First-principles data

Crystal, Space group, Theory, Result
Mg2Ir6B, "Fm-3m, no. 225", r2SCAN, average volume per atom 13.9 Å3/atom
ordered K0.5Li0.5F, "C2/c, no. 15", the RPA on formation and cohesion (on r²SCAN's orbitals), ΔEf^RPA -3.014 eV atom⁻¹